Computed values

Formula	Space group	System	Method	Surface formation energy [J m⁻²]
V2Au	C2/m	(001) surface, 17.7 Å film	MACE-MPA-0 (machine-learned potential)	1.35